compound	symmetry	system	lab value	functional	remark	result
Ga2Al2As3P	Fmm2	-	-	PBEsol	-	calculated smallest direct gap 1.237 eV
MgIr2In	Fm-3m	-	-	r2SCAN	-	bulk modulus 185 GPa
potassium cyanide (KCN)	No. 59	-	KCN (Fm-3m): refractive index 1.41 (single crystal, at 589 nm, 298 K)	r2SCAN+D3(BJ)	-	lowest optical phonon at the zone centre (negative if imaginary) 55.48 cm⁻¹; mean electronic relative permittivity 2.048; long-wavelength refractive index (mean over directions) 1.431
Mg2CdO3	P42/mmc	on the lattice of Mg2ZnO3	-	PBEsol+D3(BJ)	-	calculated band gap 1.36 eV
NaIn₃P₂Te₂	No. 115	-	-	PET-OMAD-S (machine-learned potential)	without LO-TO splitting	top optical phonon 304 cm-1
Sn₂SiGe₅	No. 8	+3% biaxial strain parallel to (001)	-	PBEsol	without LO-TO splitting	top optical phonon 351 cm-1
MgLaScIn	No. 216	-	-	PET-OMAD-S (machine-learned potential)	-	volume 25.6 Å³/atom
ZrTi3Si4	Cm	+1% uniaxial strain along [100]	-	HSE06	-	calculated band gap 0.00 eV
Pt3Rh	P-6m2	on the lattice of Pt3Au	-	PBEsol	-	net moment 0.15 μB/atom
NaRhS₂	No. 164	ε = +2% along [112̄0], all other strain components zero	-	r2SCAN+D3(BJ)-ATM	without LO-TO splitting	top optical phonon 324 cm-1
Hf₃TiPd₂	No. 99	-	-	MACE-MPA-0 (machine-learned potential)	-	lowest optical phonon at the zone centre (negative if imaginary) 60.98 cm⁻¹
BaRh₂As₂	No. 139	at the lattice parameters of BaRh₂P₂	-	r2SCAN	-	mean distance to the nearest neighbour 2.595 Å; mean distance from the As site to its 4 nearest neighbours 2.415 Å
thallium lead iodide (TlPbI₃)	No. 148	-	-	r2SCAN	-	lowest optical phonon at the zone centre (negative if imaginary) 20.72 cm⁻¹
Sr₃AsBr₃	No. 221	-	-	TASK	-	calculated band gap 2.84 eV
Ca₂Mg₃Cu	No. 166	-	-	r2SCAN+D4	-	volume 24.9 Å³/atom
SrCuSi	P4/nmm	-	-	HSE12s	-	density of states within about 0.2 eV of the Fermi level 0.394 states/eV per atom
Sr₆Al₄As₅P₃	No. 1	-	-	MACE-MPA-0 (machine-learned potential)	-	shear modulus (Hill average) 27.23 GPa; Young's modulus (Hill average) 68.93 GPa; highest zone-centre vibration of the computed cell 369.4 cm⁻¹; energy of mixing from Sr3Al2P4 and Sr3Al2As4 in the C2/c structure 1.730 meV/atom; Poisson's ratio (Hill average) 0.266; longitudinal speed of sound in a polycrystal 4.708 km/s
Cd3Sn3S2Se4	P-3m1	-	-	PBEsol	-	volume 23.3 Å³/atom
K5InO4	P2/m	-	-	r2SCAN	-	volume 23.0 Å³/atom
fluorite-type PtAl2	Fm-3m	+3.38% shear strain between [001] and [110]	-	PET-MAD-S 1.6 (machine-learned potential)	without LO-TO splitting	top optical phonon 287 cm-1
MgZnO₂	No. 115	under an applied pressure of 20 GPa	-	r2SCAN	-	volume 9.8 Å³/atom
Pd₂Ni₂GeSi	No. 99	-	-	MACE-MPA-0 (machine-learned potential)	-	highest zone-centre vibration of the computed cell 398.5 cm⁻¹
In₅N₄P	No. 160	under an applied pressure of 10 GPa	-	SevenNet-l3i5 (machine-learned potential)	without LO-TO splitting	top optical phonon 584 cm-1
ZrSn₂O₆	No. 162	at the lattice parameters of ZrGe₂O₆	-	LDA	without LO-TO splitting	top optical phonon 881 cm-1